Y-doped polar orthorhombic ZrO$_{2}$ (Pca2₁) with Y on 6.25% of cation sites and charge-compensating vacancies on 1.56% of O sites, (111) layer strained biaxially by -1%, random alloy modelled by a single Zr$_{30}$Y$_{2}$O$_{63}$ SQS, no domain walls, long axis as 1 and polarization direction as 3, fluorite taken as the nonpolar reference
functional: PBEsol
remark: not checked against measurements
33 component of the piezoelectric stress tensor e: -1.54 C/m2
31 component of the piezoelectric stress tensor e: -0.89 C/m2
32 component of the piezoelectric stress tensor e: -1.67 C/m2
15 component of the piezoelectric stress tensor e: -0.13 C/m2
24 component of the piezoelectric stress tensor e: 0.78 C/m2

amorphous Al2O3 with 7.2 OH per nm², reaction Ru(dmbd)(CO)3 → Ru(dmbd)(CO)2* + CO (Ru(dmbd)(CO)3 = tricarbonyl(2,3-dimethylbutadiene)ruthenium), 1.11 nm² cell, gas at 10 Pa
functional: transition-state theory on ωB97M-V//r²SCAN+rVV10
remark: r2SCAN+rVV10 missed its lab check on sticking probabilities; one patch of a glass that a learned potential made; the slab has a lower form
log10 of the net rate per site in s⁻¹ at 150 °C, ignoring competing reactions: -7.7
log10 of the net rate per site in s⁻¹ at 250 °C, ignoring competing reactions: -6.6
log10 of the net rate per site in s⁻¹ at 350 °C, ignoring competing reactions: -5.7
log10 of the net rate per site in s⁻¹ at 450 °C, ignoring competing reactions: -5.1

solution-phase equilibrium C$_{2}$O$_{4}$²⁻ + [Sr(H$_{2}$O)$_{9}$]²⁺ ⇌ [Sr(C$_{2}$O$_{4}$)(H$_{2}$O)$_{6}$]⁰ + 3 H$_{2}$O (solvent: water), ligand, in any protonation state: oxalate
functional: LC-ωPBE-D3(BJ)/SMD//B3LYP-D4 with no outer waters
remark: the same calculation in ωB97M-V/SMD missed its lab check; the method's mean absolute error on like measurements is 8.8 log units
log K for binding at 25 °C: 8.5

dissociation of AlHI into AlI and H in the gas phase
functional: B2GP-PLYP-D3(BJ)//ωB97X-D3(BJ)
remark: not checked against measurements
bond dissociation energy at 0 K: 1.51 eV

zinc-blende AlP, Cl$_\text{i}$ defect, μ$_{i}$ = μ$_{i}$(pure element) for every species
functional: HSE06
remark: a lower state may be missing; not checked against measurements
defect formation energy with E$_{F}$ halfway between the VBM and CBM: 1.83 eV
stable charge state q at midgap E$_{F}$: 1 e
formation energy (charge +1, Fermi level at VBM): 0.69 eV
formation energy (charge -1, Fermi level at VBM): 3.70 eV

thermal ALD of Mo on Mo(110) from Mo(CH2CHCH2)Cp(CO)2, then O2, then H2, doses: 10 Pa for 2 s then 100 Pa for 10 s then 100 Pa for 10 s, with 5 s purges
functional: a mean-field microkinetic model on r²SCAN+rVV10//rev-vdW-DF2 (worse than guessing on published processes)
remark: this model missed its lab check; the precursor already loosens a ligand as it lands; the model has no sink for the precursor's carbon, so any that stays limits growth; saturation is unsure, as dense layers rebuild the surface; self-limited growth, with solid MoO2 favoured
net Mo GPC at 200 °C: 0.97 atoms/nm²
net Mo GPC at 300 °C: 1.4 atoms/nm²

Br-terminated Ge(100)-(2×1) (one Br per dimer atom), etch step (*Ge)2(*GeBr)GeBr + Br2(g) → (*Ge)2GeBr2 + *GeBr2 (Br2 breaking the Ge-Ge dimer bond), in-plane cell area of 1.28 nm²
functional: r²SCAN+rVV10
zero-point contribution to the activation barrier measured from the adsorbed reactant: 0.00 eV
ZPE(TS) − ZPE(separated reactants): 0.00 eV
zero-point contribution to the adsorption energy of the reactant: 0.01 eV
ZPE correction to ΔE$_{rxn}$ (product relative to separated reactants): 0.02 eV

gaseous GeCl3(Me-amd), name: trichloro(N,N'-dimethylacetamidinato)germane
functional: ωB97M-V without VV10//ωB97X-D3(BJ)
permanent dipole moment: 7.20 D

pair of neutral H and Ir atoms in vacuum, Φ = V/V$_{C}$, with V$_{C}$ the bare-nucleus Coulomb repulsion, lowest electronic state found
functional: scalar-relativistic r²SCAN
remark: not checked against measurements
screening function φ(0.07 Å): 0.527
screening function φ(0.1 Å): 0.428
screening function φ(0.125 Å): 0.366
screening function φ(0.15 Å): 0.314
screening function φ(0.2 Å): 0.232
screening function φ(0.25 Å): 0.177

the gas-phase protolysis Ir(Me-amd)(CO)2 + N2H4 → Ir(NH2NH)(CO)2 + HMe-amd, HMe-amd: N,N'-dimethylacetamidine, Me-amd: N,N'-dimethylacetamidinate
functional: ωB97X-D3(BJ)
entropy of activation at 298 K and 1 bar (singlet pathway, from separated reactants): -191.0 J/(mol K)
zero-point energy correction to the activation enthalpy from separated reactants (singlet pathway): -2.1 kJ/mol

MnCl$_{2}$(10$\bar{1}$4), reaction Mn* + 2 Cl* + Hhfac(g) → Mn vacancy + MnCl(hfac)(g) + HCl(g) at a top Mn atom (originally bonded to 5 Cl), cell area 1.58 nm²
functional: HSE06-D3(BJ)//r²SCAN+rVV10
remark: r2SCAN+rVV10 missed its lab check on which materials etch
net reaction energy per atom removed: 2.86 eV

non-crystalline HfO$_{2}$ confined between the (001) faces of two TiN electrodes, Ti atom (bonded to 4 N at 2.00 to 2.12 Å and 1 O at 2.17 Å; 2.3 Å from the defect's centre; in the electrode's outer plane) at an N vacancy (in the electrode's outer plane) in a stack
functional: PBEsol ΔSCF on r²SCAN geometries
remark: atoms' shifts narrowly missed their lab check; one small model of the interface; the stack has a lower, rebuilt form
XPS binding-energy shift of Ti 2p from the same atom's defect-free value: -0.26 eV
Ti 2p core-level shift in the initial-state approximation, with respect to the same atom in the absence of the defect: -0.30 eV
final-state contribution to the Ti 2p core-level shift relative to the same atom without the defect: 0.04 eV

otherwise clean Si(001)-2×1, reaction In(CH3)2* → InCH3* + CH3* (decomposition of an adsorbed fragment; the group's CH3 moves to a surface Si atom that is three or more bonds from its site, and its In atom bonds to a surface Si atom that is two bonds from its site) at the two atoms of one dimer (Si-In(CH3)2 and Si-CH3), 2.36 nm² cell
functional: r²SCAN+rVV10
remark: not checked against measurements; the path was followed in a higher electronic state; the surface rearranged as it relaxed
reaction energy: -1.58 eV

atomic Cl on the Al/Sc-terminated Al3Sc(111) surface, 1.1 Cl atoms/nm², most stable site
functional: rev-vdW-DF2
vibrational wavenumber of Cl in the frozen host (lowest of its three modes): 40 cm⁻¹
intermediate frequency among the three frozen-host vibrational modes of the chlorine atom: 121 cm⁻¹
highest of three vibrational eigenfrequencies with only the Cl atom free to move: 215 cm⁻¹

wurtzite ZnO, As$_\text{O}$ defect, net charge -1 e
functional: r2SCAN
remark: such values missed their lab check, which had only other elements
average change in zinc 2p binding energy from its perfect-crystal value for 4 atoms 2.3 Å from the defect center (initial-state approximation): -0.03 eV
Zn 2p XPS binding energy shift from the pristine host (initial-state approximation, one atom 3.1 Å away from the defect center): -0.33 eV

clean tungsten (110) surface, reaction HfCp(OMe)3 → C8H13HfO3* + H* (by C-H scission; HfCp(OMe)3 = (cyclopentadienyl)trimethoxohafnium) at a full inhibitor layer of acetic acid (bound by AcOH → C2H3O2* + ½ H2; 7.4 per nm²), less one molecule per cell,, at a gas pressure of 10 Pa, in a 1.48 nm² simulation cell
functional: transition-state theory on optB88-vdW//r²SCAN+rVV10
remark: not checked against measurements; other bonds change too; with estimated vibrations
log10 of the reverse rate constant in s⁻¹ at 250 °C: -3.7

HfRuSi (Ima2), r2SCAN structure, axes c < a < b
functional: LAK
Sharvin conductance per unit area through the (111) plane: 0.262 ×10¹⁵ S/m²

gaseous Ge(CF3), name: (trifluoromethyl)germanium
functional: ωB97M-V//ωB97X-D3(BJ)
remark: not checked against measurements
vertical ionization potential: 8.22 eV
adiabatic IE with rearrangement upon ionization: 7.18 eV
vertical EA: 1.54 eV
EA_ad: 1.69 eV
VDE of the anion: 1.76 eV

gaseous Mg(EtCp)2
functional: PBE0-D3(BJ)
closest Mg-C separation between the central atom and its ligands: 2.315 Å
longest center-to-ligand Mg-C distance: 2.344 Å
IAO atomic charge at the Mg centre: 1.78 e
QTAIM atomic charge q(Mg) at the central atom: 1.71 e

gas-phase reaction Cu(dmp)2 → Cu(dmp) + dmp, dmp: 3-dimethylaminopropyl
functional: a collision-limit estimate on ωB97M(2)//PBE0-D3(BJ)
remark: not checked against measurements
upper bound on log10(k∞/s⁻¹) at 200 °C: -0.3
upper bound on log10(k∞/s⁻¹) at 300 °C: 3.6
upper bound on log10(k∞/s⁻¹) at 400 °C: 6.2

pair of neutral Na and Ba atoms in vacuum, for the lowest-energy unrestricted determinant found
functional: scalar-relativistic r²SCAN
expectation value of S² at a separation of 1.8 Å: 1.02
expectation value of S² at a separation of 2 Å: 1.02
expectation value of S² at a separation of 2.2 Å: 1.03
expectation value of S² at a separation of 2.4 Å: 1.02
expectation value of S² at a separation of 2.6 Å: 1.00
expectation value of S² at a separation of 2.8 Å: 0.97

substitutional As on Si sites at the Σ11 (113)[1$\bar{1}$0] symmetric tilt grain boundary of fluorite-type NiSi$_{2}$, replacing silicon 3.1 Å from the grain-boundary plane, one solute atom for every 0.72 nm²
functional: r2SCAN
remark: not checked against measurements
solute segregation energy, referenced to a substitutional site in bulk NiSi$_{2}$ (negative values favour segregation): -0.23 eV

splitting of surface-bound HCl into chlorine and hydrogen adatoms on the (111) face of rhodium already carrying 7.9 CO per square nanometer, A = 1.01 nm²
functional: RPBE//rev-vdW-DF2
remark: any barrier to entering the layer is left out
saddle-point energy with respect to the gaseous reactant: 0.74 eV

dissociative attachment of a free electron to Si$_{2}$H$_{5}$Cl (gas phase, products Si$_{2}$H$_{5}$⁻ and Cl), parent molecule: chlorodisilane
functional: r²SCAN-D4//ωB97X-D3(BJ)
remark: not checked against measurements
thermochemical threshold at 0 K: 2.69 eV